First-principles data

r2SCAN+SOC gives GaHf₂C (space group R3m, no. 160) (under 2 GPa) an average Fermi velocity of 6.356 10⁵ m/s. rMS-RPBEl predicts that L12 Ni3Fe (space group Pm-3m) (+4.5% biaxial strain in the (111) plane) (remark: doubtful) has an average Fermi velocity of 3.439 10⁵ m/s. LDA (VWN) predicts that SnAuCu₂ (space group P4/mmm, no. 123) (remark: doubtful) has an average Fermi velocity of 10.63 10⁵ m/s. rev-vdW-DF2 gives SnTi₃ (space group Pm3̄m, no. 221) (remark: doubtful) an average Fermi velocity of 1.868 10⁵ m/s. optB88-vdW predicts that ZnPd₂Ag (space group Fm3̄m, no. 225) (remark: doubtful) has an average Fermi velocity of 8.585 10⁵ m/s. MS0 predicts that GaMo₂C (space group P6̄m2, no. 187) has an average Fermi velocity of 3.848 10⁵ m/s. BEEF-vdW predicts that WCo2Ni (space group P4/mmm) (+2.4% uniaxial strain along [001]) has an average Fermi velocity of 2.247 10⁵ m/s, a strain energy Es of 4.908 meV per atom and a uniaxial tensile stress (negative in compression) of 5.681 GPa. LAK gives PdSrAs (space group P6̄m2, no. 187) an average Fermi velocity of 6.008 10⁵ m/s. r²SCAN gives DyCsO₂ (space group R3̄m, no. 166) an average Fermi velocity of 0.529 10⁵ m/s, a near-EF spin polarization of -100 % and a maximum local spin moment of 4.809 Bohr magnetons. DFT-LDA gives ZrPo (space group P6₃/mmc, no. 194) (remark: doubtful) an average Fermi velocity of 3.255 10⁵ m/s. DFT-LDA predicts that InPd (space group Pm3̄m, no. 221) (biaxially strained by +3.6% in the (110) plane) (remark: doubtful) has an average Fermi velocity of 9.548 10⁵ m/s. rMS-RPBEl gives omega-phase Ti an average Fermi velocity of 2.103 10⁵ m/s. HSE predicts that NbSe (space group P4/nmm, no. 129) (remark: doubtful) has an average Fermi velocity of 5.459 10⁵ m/s. TM predicts that GaZn₂Ca (space group R3̄m, no. 166) (remark: doubtful) has an average Fermi velocity of 6.932 10⁵ m/s. HSE predicts that FeMoV₂ (space group Fm3̄m, no. 225) (remark: doubtful) has an average Fermi velocity of 3.591 10⁵ m/s. v2-sregTM predicts that anti-CdI2-type Ta₂C (biaxially strained by -3% in the (101̄0) plane) (remark: doubtful) has an average Fermi velocity of 4.252 10⁵ m/s.